## Mo (Im-3m), (100) cleavage with Li replacing Mo atoms at the fracture plane, lithium sheet concentration 2.52/nm², equivalent to 1 in every 4 primitive planar cells, neutral supercell, split at an interlayer distance of 1.58 Å
r2SCAN+rVV10 on r2SCAN geometries results
remark: the same calculation in r2SCAN missed its lab check; r2SCAN probably overstates the clean faces' magnetism
change in relaxed work of separation per Li atom (bulk-to-surface segregation energy, negative if embrittling): -2.69 eV
relative change in relaxed W_sep vs. the pure crystal: -14.5 %

## Ge-I, W at a substitutional site (WGe), at the measured lattice, charge -1, spin 1/2, about D2d symmetry, nucleus: Ge with 4 Ge at 2.45 Å, 6.17 Å from the atom with the most spin, mean of 4 alike
DD-PBE0 on HSE06 geometries results
Voronoi spin population of the atom: 0.005 electrons